Calculated properties

r²SCAN+rVV10 gives the reaction Ta(NMe2)5 → Ta(NMe2)4* + NMe2* (dissociative adsorption) on fully dehydroxylated α-quartz SiO2(0001) surface terminated by siloxane bridges (slab area 1.44 nm² per cell) (remark: this method missed its lab check on barriers; may be largely strain) an activation energy Ea measured from the adsorbed state of 3.55 eV, a TS energy relative to isolated reactants of 2.87 eV and an overall reaction barrier, taken as the largest uphill energy difference from any earlier to any later state of 3.55 eV.